Computed values

## AlN (aluminium nitride), B–B complex (B(Al)–B(Al)), charge +1, spin 1/2, about C1 symmetry, nucleus: Al with 4 N at 1.87 to 1.94 Å, 1.94 Å from the atom with the most spin
hybrid DFT (HSE06) results
remark: the isotropic part lacks core polarization
a_iso(²⁷Al): -27.2 MHz
²⁷Al dipolar hyperfine coupling b (A_∥ = a_iso + 2b): 0.84 MHz

## sapphire (aluminium oxide), Ga–vacancy complex (Ga(Al)–V(Al)), charge -2, spin 1/2, about C1 symmetry, nucleus: Al with 6 O at 1.83 to 1.96 Å, 1.86 Å from the atom with the most spin
hybrid DFT (HSE06) results
remark: the isotropic part lacks core polarization
a_iso(²⁷Al): -25.3 MHz
²⁷Al dipolar hyperfine coupling b (A_∥ = a_iso + 2b): 1.29 MHz